Calculated properties

- Cd<sub>2</sub>PbGeP<sub>4</sub> (space group I-4): HSEsol (remark: doubtful: it includes the strain energy of another functional's geometry) energy of mixing ΔE<sub>mix</sub> (reference states: CdGeP<sub>2</sub> and CdPbP<sub>2</sub>, both in space group I-42d) 4.281 meV/atom